First-principles data

When tetragonal InRbTe2 [I4/mcm] (carriers: electrons) is calculated with full matrix elements in PBEsol, on HSE06's bands, the electron mobility from full matrix elements is 140 cm²/(V s).